First-principles data

compound	symmetry	functional	electron phonon coupling lambda	three lowest branches share of lambda [%]	superconducting temperature [K]	superconducting temperature anisotropic [K]	superconducting temperature by McMillan's formula [K]	superconducting temperature by Allen and Dynes formula [K]
LaZn2	Imma	r2SCAN meta-GGA	0.99	43	6.1	6.2	6.2	6.6